DFT results

When Cu2GeSe3 (space group Cc, monoclinic) is calculated with r²SCAN, the gap slope with pressure is 1.0 meV/GPa, the calculated gap slope with log volume is -0.06 eV, the calculated least direct gap slope with log volume is -0.16 eV and the hydrostatic bulk modulus is 67.5 GPa.
We ran r²SCAN on Bi2Pd9Sb (space group P4/mmm, tetragonal) and found that its plasma frequency is 4.01 eV, its rms Fermi velocity is 3.23 ×10⁵ m/s, its resistivity times mean free path is 11.7 ×10⁻¹⁶ Ω m², its lowest plasma frequency is 3.75 eV, its highest plasma frequency is 4.14 eV and its resistivity times mean free path along best axis is 11.1 ×10⁻¹⁶ Ω m².